First-principles data

formula, space group, functional, result
Na3Ba3Bi2As, P-62m, r2SCAN+rVV10, "in-plane (ab) hole effective mass 0.98 m₀; m*h,∥c 0.13 m₀"
Al2B28Y, P1, r2SCAN, hole effective mass at 7° from [1−11] 1.0 m₀; hole effective mass mh* at 22° from the (100) normal 2.0 m₀; hole effective mass at 21° from [011] 4.2 m₀
BiRbTe2, R-3m, r2SCAN+rVV10, "in-plane (ab) hole effective mass 0.90 m₀; m*h,∥c 11 m₀"
K2MnPo2, Ibam, r2SCAN+rVV10, "m*h,∥c 1.8 m₀; mh* along a 9.2 m₀; hole effective mass along the b axis 11 m₀"
MnO8P2SrZn, P-1, r2SCAN+U, hole effective mass at 6° from [111] 40 m₀
BrClNi, Pmn21, r2SCAN+U+rVV10, mh* along a 0.44 m₀; hole effective mass along the b axis 14 m₀
In2GaF5, P4/mmm, r2SCAN, "in-plane (ab) hole effective mass 1.3 m₀; m*h,∥c 1.0 m₀"
GeO12Rb2Te3, R-3m, r2SCAN, "in-plane (ab) hole effective mass 4.1 m₀; m*h,∥c 2.2 m₀"
AgF6NaRu, P-31c, r2SCAN, "in-plane (ab) hole effective mass 3.8 m₀; m*h,∥c 4.0 m₀"
YPSe2S2, P-1, r2SCAN+rVV10, hole effective mass at 25° from [01−1] 1.9 m₀; hole effective mass at 8° from [111] 4.4 m₀; hole effective mass at 15° from [10−1] 5.9 m₀
H3NO4, Pna21, r2SCAN+rVV10, "m*h,∥c 28 m₀"
Ba3GeI2, Fddd, r2SCAN+rVV10, "m*h,∥c 5.2 m₀; hole effective mass along the b axis 7.0 m₀; mh* along a 9.7 m₀"
CsAm(SO4)2, P-3, r2SCAN, in-plane (ab) hole effective mass 25 m₀
AgCl8K2Sn, P-1, r2SCAN+rVV10, hole effective mass at 7° from [1−10] 13 m₀
Mg6CdZnO8, P4/mmm, r2SCAN, in-plane (ab) hole effective mass 0.44 m₀
CeCu2Se4Tl2, C2/m, r2SCAN+rVV10, hole effective mass along the b axis 0.63 m₀; hole effective mass at 12° from [10−1] 7.8 m₀; hole effective mass at 24° from [101] 16 m₀